First-principles data

When tetragonal YSc2In2N5 in I4mm is calculated with PET-OMat-S (machine-learned potential) (remark: without LO-TO splitting), the highest optical phonon frequency at Γ is 595 cm^-1.

We ran PET-OMat-S (machine-learned potential) on trigonal MnFe2 in P-3m1 (remark: without LO-TO splitting) and found that its highest optical phonon frequency at Γ is 276 cm^-1.

We ran PET-OMAD-S (machine-learned potential) on BiNbTe4 in Pmn21 (remark: without LO-TO splitting) and found that its highest optical phonon frequency at Γ is 205 cm^-1.

We ran MACE-MPA-0 (machine-learned potential) on orthorhombic FeCoNi in Imm2 (remark: without LO-TO splitting) and found that its highest optical phonon frequency at Γ is 222 cm^-1.

When monoclinic Nb4As3P in Cm is calculated with PET-OMAD-S (machine-learned potential) (remark: without LO-TO splitting), the highest optical phonon frequency at Γ is 376 cm^-1.

We ran LDA on monoclinic Bi4SSe5 in C2/m (remark: without LO-TO splitting) and found that its highest optical phonon frequency at Γ is 196 cm^-1.

When tetragonal PtBi2 in I4/mmm is calculated with PBEsol (remark: without LO-TO splitting), the highest optical phonon frequency at Γ is 100 cm^-1.

We ran PBEsol on cubic CoCuAl in F-43m (remark: without LO-TO splitting) and found that its highest optical phonon frequency at Γ is 317 cm^-1.

We ran SevenNet-l3i5 (machine-learned potential) on hexagonal Mo3CrN4 in P-6m2 (remark: without LO-TO splitting) and found that its highest optical phonon frequency at Γ is 607 cm^-1.

We ran PET-OMAD-S (machine-learned potential) on rhombohedral In2PSb in R3m (remark: without LO-TO splitting) and found that its highest optical phonon frequency at Γ is 292 cm^-1.

When monoclinic InGaAlP3 in Cm is calculated with PET-OMat-S (machine-learned potential) (remark: without LO-TO splitting), the highest optical phonon frequency at Γ is 413 cm^-1.

We ran PBE on monoclinic NbW2Si6 in C2/m (remark: without LO-TO splitting) and found that its highest optical phonon frequency at Γ is 406 cm^-1.

We ran SevenNet-0 (machine-learned potential) on tetragonal MnFePdNi in P4mm (remark: without LO-TO splitting) and found that its highest optical phonon frequency at Γ is 303 cm^-1.

We ran PBE on Cu2InAlO4 in C2/m (remark: without LO-TO splitting) and found that its highest optical phonon frequency at Γ is 680 cm^-1.

When IrCoGeSi in P21 is calculated with PBEsol (remark: without LO-TO splitting), the highest optical phonon frequency at Γ is 390 cm^-1.

When hexagonal MoB2 in P6_3/mmc is calculated with PET-OMAD-S (machine-learned potential) (remark: without LO-TO splitting), the highest optical phonon frequency at Γ is 751 cm^-1.

We ran PBEsol on trigonal MnFeNi in P3m1 (remark: without LO-TO splitting) and found that its highest optical phonon frequency at Γ is 344 cm^-1.

We ran PBEsol on orthorhombic RuNiSi2 in Pmn2_1 (remark: without LO-TO splitting) and found that its highest optical phonon frequency at Γ is 514 cm^-1.

We ran PBEsol on rhombohedral PbCdTe2 in R-3m (remark: without LO-TO splitting) and found that its highest optical phonon frequency at Γ is 113 cm^-1.

When Al5InP6 in Cm is calculated with PBEsol (remark: without LO-TO splitting), the highest optical phonon frequency at Γ is 440 cm^-1.

When In5As3Sb2 in I-4m2 is calculated with PBEsol (remark: without LO-TO splitting), the highest optical phonon frequency at Γ is 208 cm^-1.

We ran PBEsol on rhombohedral InVC2 in R3m (remark: without LO-TO splitting) and found that its highest optical phonon frequency at Γ is 823 cm^-1.

When trigonal CdHgSTe in P3m1 is calculated with PBEsol (remark: without LO-TO splitting), the highest optical phonon frequency at Γ is 242 cm^-1.

When orthorhombic Ru5Ni in Pmn2_1 is calculated with PET-OMat-S (machine-learned potential) (remark: without LO-TO splitting), the highest optical phonon frequency at Γ is 260 cm^-1.